- substitutional As on the Ga site near the As-terminated In₀.₅Ga₀.₅As(001) surface covered with Al₂O₃, 2.3 Å into the In0.5Ga0.5As from interface 1, the upper As-terminated (001) face of In0.5Ga0.5As against Al2O3: r²SCAN (remark: one site in one model; one charge is only metastable; the same calculation in HSE06 missed its lab check) transition level above valence band of In0.5Ga0.5As (+2/+1) -0.22 eV, transition level above valence band of In0.5Ga0.5As (0/-1) 0.99 eV, transition level above valence band of In0.5Ga0.5As (0/-2) 0.80 eV, transition level above valence band of In0.5Ga0.5As (-1/-2) 0.62 eV